crystal  symmetry  case  functional  V/N [Å3/atom]
V2CO  P63/mmc  -  GGA-PBEsol  9.0
Sr2Bi2S7  Imma, orthorhombic  at 8 GPa  PET-OMat-S (machine-learned potential)  23.6
Cs3Rb2AuSbP  R3m, rhombohedral  -  PET-OMAD-S (machine-learned potential)  37.8
Ta4IrZn3  Pmmm  -  HSE  15.9